Compound & Case & Functional & Remark & O 1s XPS binding energy shift (initial-state approximation) referenced to the mean of all O sites in the defect-free film [eV] & Initial-state chemical shift of the O 1s XPS binding energy from the same atom's defect-free value [eV] \\
\hline
amorphous InGaZnO$_4$ generated with a cooling rate of 3 K/ps & O atom (bonded to 3 In and 1 Zn; 3.40 Å from the defect) at interstitial H (charge -1; as a hydroxyl; nearest metals In at 2.5 Å, In at 2.5 Å, In at 2.7 Å, Zn at 2.8 Å and Zn at 2.8 Å) & r2SCAN & not checked against measurements; a learned potential made the glass; it may ionize in a larger cell; metals trap two of the electrons, and in HSE06 such forms are almost never as stable as charge +1; includes a lasting rearrangement of the glass; without the cell's charged background, about 0.2 eV higher per unit of positive charge; with the core hole its sign may differ & 0.15 & 0.30 \\